Computed values

| compound | system | method | r_C–H (bond cleaved in the reaction) [Å] | MBO(C–H) for the bond broken during the reaction | O-H bond distance (bond that forms during the reaction) [Å] | Mayer bond index of the O-H bond that the reaction creates |
|---|---|---|---|---|---|---|
| reactant adduct of the vapor-phase abstraction step Ta(CH3)3Cl2 + O → Ta(CH2)(CH3)2Cl2 + OH | 2S+1 = 3 | ωB97X-D3(BJ) | 1.09 | 0.96 | 2.96 | 0.00 |